According to DFT-PBE, the (110) surface of Li3As in Fm-3m (6.5 Å film) has an ionization potential (IP) of 4.14 eV.
At the DFT-PBEsol level, Ti$_{4}$CN$_{3}$ in P4/mmm shows a DOS within ~0.4 eV of E$_{F}$ of 0.360 states/eV per atom.
According to SevenNet-0 (machine-learned potential), orthorhombic GeS in Pnma (remark: doubtful: it includes the strain energy of another functional's geometry) has an E$_{f}$ of -0.27 eV/atom. As measured, it has a formation enthalpy of -69 kJ/mol (298 K).
According to DFT-PBEsol, the (1 1 0) surface plane of W$_{4}$Ag in I4/mmm (slab thickness = 6.8 Å) has an average nearest-neighbor distance ⟨d$_{NN}$⟩ of 2.638 Å, a film thickness t from the outermost nuclear positions of 4.899 Å and a separation of the closest pair of atoms of 2.589 Å.